H interstitial in amorphous Ga-Zn-O (Ga:Zn = 1:5) by HSE06 hybrid DFT (remark: a learned potential made the glass; not checked against measurements; leaves out levels buried in the valence band; some of its traps are shallow in r2SCAN, and may ionise in a larger cell) → standard deviation over sites of the filled Kohn-Sham defect level (charge -1, as a hydroxyl beside two trapped electrons) 0.43 eV
hydroxylated α-Al2O3(0001) surface with 15.3 bridging OH groups per nm², band of the O-H stretch of OH bonded to two Al (one mode per cell) at the reacting site after the step O-H* + Hf(MeCp)2Me(OMe) → O-Hf(MeCp)2(OMe)* + CH4, 1.4 nm² surface cell by DFT (PBEsol) (remark: not checked against measurements; the product may have lower forms) → IIR per cell (E ⊥ surface) 23 km/mol
cubic C (Fd-3m, No. 227), germanium–vacancy pair (VC–GeC), in the lowest-energy configuration along its migration path by r2SCAN meta-GGA (remark: this method missed its lab check) → lowest principal value of the defect elastic dipole, q = -2, Fermi energy at the valence-band maximum (expansion positive) -16.8 eV, intermediate principal value of the force dipole tensor (elastic dipole, positive for dilation of the crystal) in the -2 charge state, EF at the valence band top 32.7 eV, maximum principal elastic dipole, charge -2, EF − E_VBM = 0 (positive for expansion) 32.7 eV
Cl_i defect in amorphous In-Ga-Zn oxide, cation ratio In:Ga:Zn = 2:3:1, at a site where it rests at charge -1 as a chloride ion, with Cl bonded to In at 2.45 Å, Ga at 2.68 Å, In at 2.89 Å, Fermi level at the conduction band minimum, against ½Cl2 by r2SCAN meta-GGA (remark: a learned potential made the glass; not checked against measurements; one site in one model; includes a lasting rearrangement of the glass) → defect formation energy, q = -1 -0.38 eV
gas-phase conversion of In(CH3)3 to In(CH3)2I via protonolysis by HI with release of CH4 by ωB97M-V//ωB97X-D3(BJ) → ΔH_rxn at 298 K -182.5 kJ/mol, ΔrG(100 °C, 1 bar) -175.6 kJ/mol, ΔrG(200 °C, 1 bar) -173.6 kJ/mol, ΔrG(300 °C, 1 bar) -171.5 kJ/mol, ΔrG(400 °C, 1 bar) -169.1 kJ/mol
cubic CsTe2O6 (Fd-3m, No. 227), at the r2SCAN equilibrium geometry by r2SCAN meta-GGA (remark: its Fermi surface is small, so slight doping could change this greatly) → ρ₀ × λ, isotropic constant electron mean free path 156 ×10⁻¹⁶ Ω m²
gas-phase dissociative ionization e⁻ + ScCl3(OMe2) → ScCl2(OMe2)⁺ + Cl + 2 e⁻ by PBE0-D3(BJ)//ωB97X-D3(BJ) (remark: not checked against measurements) → thermodynamic energy threshold E_thr at 0 K 11.16 eV
the reaction SiHF* → SiF* + H* on Si-terminated TaSi2(10-12) by r²SCAN+rVV10//rev-vdW-DF2 (remark: the same calculation in rev-vdW-DF2 missed its lab check; the surface itself rearranges) → Ea from the adsorbed reactant 0.08 eV
AlMe3 adsorbed on α-cristobalite SiO2(101) with 4.9 single silanols per nm², adsorbed without dissociation, 0.61/nm² by RPBE-D3//r²SCAN+rVV10 (remark: the same calculation in r2SCAN+rVV10 missed its lab check; counts from the monomer, though the vapour can be largely dimers) → E_ads (negative for stable adsorption) -0.87 eV
amorphous In-Ga-Zn oxide (In:Ga:Zn = 1:2:1), O atom (bonded to 1 In and 3 Ga at 1.85 to 2.61 Å), defect-free, quenched sample 1 by LAK on r²SCAN geometries (remark: such values missed their lab check; a learned potential made the glass) → oxygen-17 quadrupolar coupling C_Q 4.19 MHz
otherwise clean Si(001)-2×1, band of the bend of SiH bonded to three Si (2 modes per cell) at the reacting site before the step Cl* + H* → HCl(g) (at the two atoms of one dimer (Si-Cl and Si-H)), 2.4 nm² cell by DFT (PBEsol) (remark: not checked against measurements) → IIR per cell (E ⊥ surface) 1.3 km/mol
the reaction (CH3)2NNH2* → N(CH3)2* + NH2* on Mo(110) by harmonic transition-state theory on optB88-vdW//rev-vdW-DF2 (remark: the same calculation in rev-vdW-DF2 missed its lab check on barriers) → log10(kf/s⁻¹) at 200 °C 11.3, log10(kf/s⁻¹) at 300 °C 11.7, log10(kf/s⁻¹) at 400 °C 12.0, 300 °C reverse rate constant per site at unit coverages, log10(k/s⁻¹) -10.5, log10 of the reactive sticking coefficient at 300 °C 0.0